* Si0.5Ge0.5(100)-(2×1), with one H on each dimer atom, after adsorbing 13.1 O per nm², removal of one surface atom as SiO(g), 1.23 nm² cell: rev-vdW-DF2//r2SCAN+rVV10 (remark: not checked against measurements; a rebuilt layer, which a real surface needn't reach; an upper bound; one random arrangement of the alloy) lowest-energy removal cost among the sites examined, any ligands taken off the surface 4.86 eV
* bare buckled-dimer Si(100), p(2×2) cell, following hydrogen adsorption to 5.1 × 10¹⁴ cm⁻², removal of one surface atom as SiH(g), 1.18 nm² cell: HSE06//r2SCAN+rVV10 (remark: not checked against measurements; an upper bound) lowest-energy removal cost among the sites examined, any ligands taken off the surface 6.71 eV
* rearranged form of bare monoclinic HfO2(001), after adsorbing 5.7 HCl per nm², removal of one surface atom as H2O(g), 1.05 nm² cell: RPBE//r2SCAN+rVV10 (remark: not checked against measurements; a rebuilt layer, which a real surface needn't reach; an upper bound) lowest-energy removal cost among the sites examined, any ligands taken off the surface 0.67 eV
* Br-substituted, OH-terminated amorphous Al₂O₃ (rearranged, 3.6 OH nm⁻² replaced), removal of one surface atom as AlBr3(g), 1.11 nm² cell: RPBE//r2SCAN+rVV10 (remark: not checked against measurements; a rebuilt layer, which a real surface needn't reach; an upper bound; one patch of a glass that a learned potential made) lowest-energy removal cost among the sites examined, any ligands taken off the surface 4.57 eV
* initially bare Cu(110), after adsorbing 22.3 O per nm², removal of one surface atom as Cu(g), 0.72 nm² cell: rev-vdW-DF2//r2SCAN+rVV10 (remark: not checked against measurements; a rebuilt layer, which a real surface needn't reach; an upper bound; r2SCAN+rVV10's magnetism here may be an artefact) lowest-energy removal cost among the sites examined, any ligands taken off the surface 4.24 eV
* Al(100) surface carrying 6.3 adsorbed fluorine atoms per nm², with no termination before adsorption, removal of one surface atom as AlF3(g), 1.27 nm² cell: r2SCAN+rVV10 (remark: not checked against measurements; a rebuilt layer, which a real surface needn't reach; an upper bound) lowest-energy removal cost among the sites examined, any ligands taken off the surface 2.36 eV
* hydroxylated (1̄11)-oriented monoclinic ZrO₂ with 4.5 bridging OH nm⁻², plus 4.5 adsorbed HCl nm⁻², removal of one surface atom as H2O(g), 1.33 nm² cell: HSE06//r2SCAN+rVV10 (remark: not checked against measurements; a rebuilt layer, which a real surface needn't reach; an upper bound) lowest-energy removal cost among the sites examined, any ligands taken off the surface 1.03 eV
* bare buckled-dimer Ge(100), p(2×2) cell, following oxygen adsorption to 12.5 × 10¹⁴ cm⁻², removal of one surface atom as Ge(g), 1.28 nm² cell: HSE06//r2SCAN+rVV10 (remark: not checked against measurements; a rebuilt layer, which a real surface needn't reach; an upper bound) lowest-energy removal cost among the sites examined, any ligands taken off the surface 5.08 eV